DFT (r2SCAN) predicts that NaBaP₃O₉·3H₂O (P-1) has a single-crystal elastic constant C24 of 2.2 GPa, a single-crystal elastic constant C25 of -3.1 GPa, a single-crystal elastic constant C26 of 0.1 GPa, a single-crystal elastic constant C34 of 2.5 GPa, a single-crystal elastic constant C35 of -2.1 GPa and a single-crystal elastic constant C36 of 5.9 GPa.